DFT results

## clean hexagonal La2O3(0001), surface O atom (bonded to 4 La; 0.8 Å below the adsorbate-free surface's top heavy atom; one of 2 alike) beside reacted NF3 (split into NO (with O from the slab, on La and O) and 3 × F (on La)), coverage 0.83 per nm²
r2SCAN+rVV10 results
remark: other products may be lower
shortest O-La bond distance: 2.28 angstrom
longest O–La bond length: 2.71 angstrom